First-principles data

According to transition-state theory on rev-vdW-DF2//r²SCAN+rVV10, the etch step (*O)2SiF2 + H2O(g) → (*O)SiF2(OH) + *OH (H2O breaking the Si-O back bond; once the site has reacted with 1 HF) on amorphous SiO₂ with a surface OH concentration of 4.1 × 10¹⁴ cm⁻² (four-coordinate silicon site, initial bond distances 1.57 and 1.57 Å to fluorine, 1.61 and 1.61 Å to oxygen, 1.45 nm² cell) (remark: r2SCAN+rVV10 missed its lab check on barriers; a higher saddle may lie on the way; one patch of a glass that a learned potential made; one site of one small amorphous model; the surface is metastable, as it has a lower form) has a log10 of the gas-surface reaction rate per open site in s⁻¹ at 1 Torr and 250 °C, gas phase as the initial state of -5.6, a log10 of the gas-surface reaction rate per open site in s⁻¹ at 1 Torr and 600 °C, gas phase as the initial state of -2.5, a log10 of the first-order rate constant in s⁻¹ for reaction of the adsorbed reactant at 25 °C of -11.8, a log10 of the first-order rate constant in s⁻¹ for reaction of the adsorbed reactant at 250 °C of -1.4 and a log10 of the first-order rate constant in s⁻¹ for reaction of the adsorbed reactant at 600 °C of 4.2.